Simulation summary

When CH2CH* on Al/Rh-terminated RhAl(110) is calculated with rev-vdW-DF2 (remark: this method missed its lab check), the formation energy (against CH4(g) and H2(g)) is 2.01 eV.

We ran rev-vdW-DF2//r²SCAN+rVV10 on the reaction O-H* + MoCl5 → O-MoCl4* + HCl at a full inhibitor layer of ethanol (bound by EtOH + OH* → C2H5O* + H2O; 5.4 per nm²), less one molecule per cell, on amorphous Al2O3 with 7.2 OH per nm² (1.11 nm² cell) (remark: not checked against measurements; from a constrained structure, not a true saddle; one patch of a glass that a learned potential made; the slab has a lower form) and found that its transition-state energy (relative to the separated reactants) is 0.99 eV, its activation barrier (from the adsorbed state) is 1.79 eV and its shift of the transition-state energy by the inhibitor (inhibited less uninhibited surface, each at its best site) is 2.00 eV.